Computed values

With PBE0, we obtain for Ca2ScNbSi2O10 in P-1 an electronic contribution to the dielectric constant of 3.39, a lowest optical phonon frequency at Γ of 100 cm⁻¹ and a highest phonon frequency at Γ with the non-analytical term correction of 1027 cm⁻¹. Calculations on Mg$_2$Ga$_4$Al in I4/mmm, No. 139 with r2SCAN yield a volume of 18.7 Å^3/atom. Calculations on TaNbSiTe$_4$ in P2$_1$/c, No. 14 (temperature: 300) with Boltzmann equation in r²SCAN+rVV10 yield a BTE-calculated mean phonon thermal conductivity κ$_{ph}$ at room temperature using the r²SCAN functional of 11.94 W/m-K, a lattice contribution to the thermal conductivity along the least conducting axis at room temperature, calculated by solving the BTE with the r²SCAN functional of 1.21 W/m-K, a ratio of the largest to the smallest principal lattice thermal conductivity at room temperature in r2SCAN with van der Waals interactions of 14.4, a r2SCAN+vdW average phonon linewidth-to-frequency ratio at room temperature of 0.7 % and a relative coherence contribution to the lattice thermal conductivity at room temperature (BTE, r2SCAN) of 1.00 %. Calculations on tantalum oxide nitride in Pbca, No. 61 (wavelength: 193) with HSE06 with independent particles yield an α at 193 nm based on the HSE06 electronic structure of 114.19 per μm, an independent-particle optical dielectric constant from the HSE06 band structure of 6.22 and a V$_d$ (HSE06 bands) of 17.0. With r2SCAN, we obtain for MgNi4As2 in P42/mnm an electron-phonon resistivity at 300 K of 30.7 μΩ-cm. With r2SCAN, we obtain for germanium monoarsenide(110) in Pbam, No. 55 a surface energy γ of 0.57 J/m^2. With r2SCAN, we obtain for ordered LaGa$_{1.5}$Al$_{0.5}$N$_3$ in P1, No. 1 a volume of 13.8 Å^3/atom. Calculations on PbBi$_6$O$_{12}$ in P$\bar{1}$, No. 2 with r2SCAN yield a lattice contribution to the thermal conductivity at room temperature, maximized over direction (Boltzmann equation, r2SCAN functional) of 1.22 W/m-K. Calculations on ZrNi$_4$Zn in F$\bar{4}$3m, No. 216 (double counting: fixed, kelvin: 600) with PBEsol+DMFT at 600 K with a fixed double counting yield a magnetic-ion contribution to the states at the poorer edge of the DMFT gap (0 if there is no gap or a wide band sets it) of 0.00 %. With r²SCAN+rVV10, harmonic, we obtain for AgScS2 in P3m1 (element: Ag) a lowest Γ-point optical phonon frequency (r2SCAN, negative if imaginary) of 49 cm⁻¹, a max. phonon frequency at q = 0 (r2SCAN, without NAC) of 364 cm⁻¹, a lowest r2SCAN phonon frequency at zone-boundary points q = G/2 (negative if imaginary) of 15 cm⁻¹, a largest-magnitude imaginary frequency in the r2SCAN phonon spectrum (shown as negative, 0 if none) of 0 cm⁻¹, an ω$_{max}$ (r2SCAN) of 394 cm⁻¹ and a first moment of the normalized r2SCAN phonon density of states of 186 cm⁻¹. Calculations on AgCu$_3$O$_2$ in R$\bar{3}$m, No. 166 (temperature: 300) with r²SCAN+U yield a κ$_{ph}$ ∥ c (300 K, BTE, r2SCAN with Hubbard U) of 3.20 W/m-K. Calculations on SrOs$_3$PtSb$_{12}$ in R$\bar{3}$, No. 148 with r2SCAN yield a shear modulus G of 68 GPa and a Young modulus of 169 GPa.